{"formula": "Fe₃Sn₂ intermetallic", "sg": "R3̄m, No. 166", "case": "(101̄1) surface", "xc": "GGA-PBEsol", "work function [eV]": 4.60}